{"compound": "rhombohedral Cu₂LiPt₂", "space_group": "R-3m", "method": "DFT-r2SCAN", "density ρ [g cm⁻³]": 13.10, "energy above the convex hull of competing phases [meV per atom]": 61, "E_coh [eV/atom]": 4.44, "DOS at EF [per eV per atom]": 0.30}
{"compound": "monoclinic BaCs₄I₆", "space_group": "C2/m", "method": "r2SCAN+rVV10", "formation enthalpy [eV/atom]": -1.81}